First-principles data

| compound | symmetry | theory | remark | heat of formation [eV per atom] |
|---|---|---|---|---|
| TiMoSSe3 | P3m1 | rev-vdW-DF2 | doubtful: it includes the strain energy of another functional's geometry | -0.92 |
| Ru₁₁Ni | P6̄m2 | PET-OMat-S (machine-learned potential) | - | 0.02 |
| ordered Hf₀.₂₅Ti₀.₇₅Si | Pmm2 | DFT (PBEsol) | - | -0.59 |
| CdPbSeTe | R3m | DFT (PBE) | - | -0.42 |
| MgGeO₂ | Cm | rev-vdW-DF2 | - | -1.96 |
| ZnHgSSe | R3m | DFT (PBEsol) | - | -0.43 |
| LiGeSi | R3m | DFT (PBE) | - | -0.06 |
| Na₂TaAsO₆ | R3̄ | MACE-MPA-0 (machine-learned potential) | - | -2.15 |
| Ca₃BiCl₃ | Pm3̄m | DFT (PBEsol) | - | -1.83 |
| AsSbSeTe₂ | R3m | PBE+D3(BJ) | - | -0.12 |
| BaHgAsF | P4/nmm | SCAN | doubtful: it includes the strain energy of another functional's geometry | -1.89 |
| ordered Sn₀.₁Si₀.₄Ge₀.₅ | R3m | AM05 | doubtful: it includes the strain energy of another functional's geometry | 0.06 |